At the r2SCAN+rVV10 level, the reaction [C6H6N]* + WF6 → F* + [C6H6N]WF5 at a full inhibitor layer of aniline (bound by aniline → C6H6N* + ½ H2; 4.5 per nm²) on clean (100)-oriented TiN surface (surface cell area 1.78 nm²) (remark: not checked against measurements; in the adsorbed product the ligand only bridges to the surface; other bonds change too) shows a reaction energy to the adsorbed products, relative to the separated reactants of -1.18 eV.
At the HSE06-D3(BJ)//r2SCAN+rVV10 level, the reaction O-H* + Ru(tmm)(CO)3 → O-Ru(CO)3(tmm·H)* (Ru(tmm)(CO)3 = tricarbonyl(trimethylenemethane)ruthenium) at a full inhibitor layer of butanethiol (bound by BuSH + OH* → C4H9S* + H2O; 5.2 per nm²) on amorphous InGaZnO4 with 6.9 OH per 100 Å² of surface (surface cell area 1.16 nm²) (remark: not checked against measurements; from a constrained structure, not a true saddle; one patch of a glass that a learned potential made; the slab has a lower form) shows a ΔETS (vs. separated reactants) of 4.72 eV, a barrier height measured from the adsorbed state of 5.25 eV and an ETS(inhibited) − ETS(uninhibited), each at its best site of 4.38 eV.
At the rev-vdW-DF2 level, CCHCHCC_ads on molybdenum (110) (remark: this method missed its lab check) shows an E_form using CH4 gas and H2 gas as references of 3.94 eV.
According to transition-state theory on ωB97M-V//r2SCAN+rVV10, the reaction N-H* + Hf(NMe2)4 → N-Hf(NMe2)3* + HNMe2 (Hf(NMe2)4 = tetrakis(dimethylamido)hafnium) on amorphous Si2N2O substrate exposing 1.7 NH2, 3.4 OH and 3.4 NH sites per square nanometer (at a gas pressure of 10 Pa, in a 1.18 nm² simulation cell) (remark: r2SCAN+rVV10 missed its lab check on sticking probabilities; crowded by its periodic images; its edge-sharing tetrahedra may be unusually reactive; one patch of a glass that a learned potential made; the adsorbed molecule has a nearly broken bond; the saddle may be that of another motion; the slab has a lower form; with estimated vibrations) has a lg(k/s⁻¹) for the reaction starting from the adsorbed state, 250 °C of 4.3.
At the RPBE-D3//r2SCAN+rVV10 level, MeSH adsorbed on amorphous SiO2 with 4.1 OH per nm² (molecularly adsorbed at 0.69 per nm²) (remark: the same calculation in r2SCAN+rVV10 missed its lab check; one small patch, and a learned potential made the glass; the surface is metastable, as it has a lower form) shows a ΔE_ads (negative means binding) of -0.66 eV.
At the DFT-HSE06 level, an O vacancy near the interface of SiO2 on the polar faces of GaN (amorphous SiO2 on GaN(000-1) (N face), interface no. 2, 2.7 Å from the interface into the SiO2, site with 2 Si nearest neighbours) (remark: one site in one model) shows a total spin magnetization in charge state 0 of 0.00 Bohr magnetons and a closest Si–Si distance across the vacancy at charge 0 of 2.39 Å.
At the DFT-r2SCAN level, interstitial H (charge 0; as H on metal; nearest metals Zn at 1.8 Å, Ga at 2.6 Å, Ga at 2.7 Å, Ga at 2.9 Å and Zn at 3.1 Å) in a-InGaZnO (In:Ga:Zn = 2:3:1) (remark: not checked against measurements; a learned potential made the glass; this form is never the stable one in HSE06) shows a standard deviation of the full EPR spectrum due to In, Ga and H hyperfine splittings of 18.7 mT, a second-moment width √M2 of the full In, Ga and H ESR hyperfine envelope omitting the nucleus with the largest share of M2 of 2.4 mT and a participation ratio P of the spin distribution (~170-atom cell, whole cell = 1) of 0.029.
According to DD-r2SCAN + one-dimensional multiphonon theory with HSE06 coupling, the hydrogen-oxygen pair (H_i–O_i) in β-Si3N4 (spin-polarized, total moment 1 μB at charge state 0 and 0 μB at charge state -1, not the lowest-energy structure but a metastable one at charge state 0) (remark: one charge is never the lowest (negative U); from an extrapolated curve; near or past the s-wave limit, so it only shows fast capture; such values missed their lab check badly, and real capture can be far faster) has a σp(T = 300 K) for direct multiphonon capture of a hole at a defect of charge -1 of 1.2e-13 cm².
According to DFT-HSE06, a palladium substitutional in diamond cubic Si (space group Fd-3m, #227) (total magnetic moment 1 μB for q = +1 and 0 μB for q = 0) (remark: the spin is unsure; the carrier changes its orbital on the way; such barriers missed their lab check, and real ones can be far lower) has a hole capture barrier from Marcus theory (initial charge state 0) of 0.03 eV.
According to ωB97M(2)//PBE0-D3(BJ), the gas-phase reaction [Cd(OEt)2]2 → 2 Cd(OEt)2 (remark: not checked against measurements) has a heat of dissociation at 298 K of 159.6 kJ/mol.
According to DFT-HSE06, LuAu3 (space group Pmmn) (r2SCAN structure, axes a < c < b) has a mean Fermi velocity vF of 9.58 ×10⁵ m/s.
At the harmonic transition-state theory on r2SCAN+rVV10//rev-vdW-DF2 level, the reaction Ru(acac)* + H* → Ru* + Hacac* on Ru(10-11) (Hacac: acetylacetone (enol), acac: acetylacetonate) (remark: the same calculation in rev-vdW-DF2 missed its lab check on barriers; close to its periodic image, so may depend on the cell's size; the saddle is only one stage's, and another may be higher; DFT didn't follow the whole path) shows a log10 of the forward rate coefficient in s⁻¹ per surface site at 200 °C, for unit coverages of the reactants of -4.6, a log10 of the forward rate coefficient in s⁻¹ per surface site at 300 °C, for unit coverages of the reactants of -1.5, a log10 of the forward rate coefficient in s⁻¹ per surface site at 400 °C, for unit coverages of the reactants of 0.7 and a log10 of the reverse rate coefficient in s⁻¹ per surface site at 300 °C, for unit coverages of the reacting species of 6.2.
According to r2SCAN+rVV10, In-substituted wurtzite Al0.67Sc0.33N (16.7% cation-site substitution) (stress-free, Al24Sc16In8N48 SQS supercell, one configuration) has a piezoelectrically stiffened longitudinal sound velocity along the c axis of 7.76 km/s.
According to HSE06 ΔSCF on r2SCAN+rVV10 geometries, a Hf atom (in C6H18HfN3; bonded to 3 N, and to 3 O of the surface) of the adsorbed product of the step Hf(NMe2)4 → Hf(NMe2)3* + NMe2* on clean m-ZrO2(-111) (adsorbed at a surface density of 0.75 × 10¹⁴ per cm²) (remark: not checked against measurements; the product may have lower forms; less sure for a transition metal in a compound) has a change in hafnium 4f7/2 binding energy from Hf bound to 4 N in tetrakis(dimethylamino)hafnium gas of 0.71 eV.
According to PBE0-D3(BJ)/SMD//B3LYP-D4, the aqueous cleavage of the Si-N bond of Si(NH2)2F-NHSiH3 (a cluster model of silicon nitride) by water (helped by F⁻) (3 further explicit waters, etchant at 1 mol/L, a second alternative to the lowest path found, associative path) (remark: this method missed its lab check; ωB97M-V's Si-N barriers are far below those from measured etch rates) has a maximum Gibbs energy rise from the reactants or any minimum to a later transition state at 25 °C of 66.9 kJ/mol.
At the RPBE//ωB97M-V level, the gas-phase reaction SiCl3OH → SiCl2O + HCl (remark: the same calculation in ωB97M-V missed its lab check on main-group barriers; the saddle lies below the separated products) shows a single-step activation enthalpy at 298 K of 217.9 kJ/mol.
According to a mean-field microkinetic model on RPBE//rev-vdW-DF2 (worse than guessing on published processes), thermal ALD of Ir on Ir(111) using Ir(Me-amd)(CO)2 and N2O (doses: 10 Pa for 2 s then 100 Pa for 10 s, with 5 s purges, Me-amd: N,N'-dimethylacetamidinate) (remark: this model missed its lab check; the model has no sink for the precursor's carbon, so any that stays limits growth; no sign that the precursor is stable; near this end, growth that counts as self-limited may still rise with the dose) has an upper temperature limit of the ALD window (scanned from 50 to 400 °C) of 400 °C.
At the PBE0-D3(BJ)/SMD//B3LYP-D4 with no outer waters level, the aqueous conversion of [ZnCl2(H2O)2] (tetrahedral, singlet) to [ZnCl2(H2O)4] (octahedral, singlet) (balanced with H2O(l)) (remark: not checked against measurements) shows a standard ΔG at 25 °C of 29.5 kJ/mol.
At the r2SCAN+rVV10 level, a Cl atom (bonded to 3 Pt of the surface) of the adsorbed product of the step HfCl4 → HfCl3* + Cl* on bare Pt(111) (coverage 0.94 per nm²) (remark: the program warned about the relaxation's electronic state; the product may have lower forms) shows a smallest r(Cl–Pt) to a substrate atom of 2.45 Å, a Cl-Pt bond length to surface (max) of 2.48 Å and a height above the topmost non-hydrogen atom of the adsorbate-free surface of 1.8 Å.
According to DFT-r2SCAN, rhodium at the tantalum position in WC-type TaN (remark: a doubtful electronic state; not checked against measurements) has a lowest principal elastic dipole moment (positive sign: defect expands the lattice) of -0.6 eV, a second-largest principal component of the elastic dipole tensor (positive if the defect expands the lattice) of 1.9 eV and a largest eigenvalue of the defect force-dipole tensor (positive when the defect expands the lattice) of 1.9 eV.
According to transition-state theory on ωB97M-V//r2SCAN+rVV10, the reaction NH2(g) + H* → NH3(g) (abstraction by a radical) at a surface C atom at a step's edge on H-terminated 4H-SiC(0001) with bilayer steps (2.62 nm² supercell) (remark: r2SCAN+rVV10 missed its lab check on barriers) has a base-10 logarithm of the per-site rate (s⁻¹, per free site) of barrier crossing from the gas at 1 Torr and 1100 °C of 2.6, a base-10 logarithm of the per-site rate (s⁻¹, per free site) of barrier crossing from the gas at 1 Torr and 1350 °C of 2.9 and a base-10 logarithm of the per-site rate (s⁻¹, per free site) of barrier crossing from the gas at 1 Torr and 1600 °C of 3.1.
According to r2SCAN+rVV10 on rev-vdW-DF2 geometries, an ordered monolayer of the thiol C4H10S (R-SH → RS* + ½ H2, R = butyl) on pristine (111) facet of Au (molecular coverage 5.49 nm⁻², 2 per periodic cell) (remark: not checked against measurements; without the metal adatoms that real thiolates bind; without the herringbone reconstruction) has a ΔE_rxn per molecule (vs uncoated surface + gas, negative if favourable) of -0.73 eV.
At the dielectric-dependent range-separated hybrid r2SCAN level, substitutional Co on the W site with an adjacent H adatom in freestanding single-layer 2H-WS2 (remark: a charge is only barely stable; such values missed their lab check) shows an E(-/2-) - E_VBM of 2.86 eV, an E_CBM - E(-/2-) of 0.07 eV and a (-1/-2) charge transition level relative to the vacuum level of -3.57 eV.
According to PBE0-D3(BJ)/SMD//B3LYP-D4 with 12 explicit outer waters, the reaction [Hf(OH)4(H2O)2] + C3H4O4 ⇌ [Hf(C3H2O4)(OH)2(H2O)4] in aqueous solution (ligand, in any protonation state: malonate) (remark: not checked against measurements, and ωB97M-V/SMD's mean absolute error on binding constants is 1.8 log units) has a log10 equilibrium constant (25 °C) of 5.7.